DFT results

DFT (PBEsol) gives gallium aluminum arsenide (GaAl3As4) (Amm2) (-1.2% isotropic strain within the (100) plane) a mean atomic volume of 22.5 A^3/atom.

DFT-LDA predicts that zincblende indium phosphide (F-43m) (-2% isotropic strain within the (001) plane) has a calculated E_g (direct) of 0.529 eV. In the lab, unstrained InP (F-43m) shows a band gap of 1.29 eV (298 K).

MACE-MPA-0 (machine-learned potential) predicts that barium zirconium titanium oxide (Ba2ZrTiO6) (P4/mmm) (initial symmetry Pmm2) has a mean atomic volume of 14.2 A^3/atom.

PBE+D3(BJ)-ATM predicts that wurtzite MgO (P63mc) (+5.4% shear strain between [1-100] and [0001]) has an effective mass of electrons of 0.34 m0.

r2SCAN+rVV10 gives Ni (Fm-3m) a Θ_D (elastic) of 520.5 K. In experiments on it, the Debye temperature is 456 K (calorimetric, low-temperature limit).

MACE-MPA-0 (machine-learned potential) predicts that the Fe-Co-Ni compound FeCoNi (P2/m) (uniaxial strain ∥ [001]: -1.6%) has a strain energy per atom of 2.656 meV atom⁻¹ and an axial stress under uniaxial loading (tensile positive) of -4.707 GPa.

MEAM (force field) gives MnCoNi6 (Pmm2) (-1% uniaxial strain along [010]) a strain energy per atom of 0.847 meV atom⁻¹ and an axial stress under uniaxial loading (tensile positive) of -2.469 GPa.

PBE+D3(BJ) gives LiGaSSe (P3m1) a mean atomic volume of 21.0 A^3/atom.

rev-vdW-DF2 gives a two-dimensional structure of aluminum nitride (biaxial strain ε_∥ = +1.6%) (remark: without LO-TO splitting) an ω_max(Γ) of 802 1/cm.

PBE+D3(BJ) predicts that SnZnSSe (P4/mmm) (in the PbZnSSe lattice) has a DOS within ~0.2 eV of E_F of 0.226 states/eV per atom and a Fermi velocity averaged over the Fermi surface of 7.838 10⁵ m/s.

GLLB-SC predicts that CdZnTe2 (P3m1) (+2% biaxial strain in the (0001) plane) has a calculated band gap of 1.29 eV.

PBE+D3(BJ)+SOC predicts that zinc-blende ZnSe (F-43m) (-1.5% biaxial strain in the (001) plane) has a calculated band gap of 1.03 eV. Experimentally, ZnSe (F-43m) has a band gap of 2.7 eV (p-type).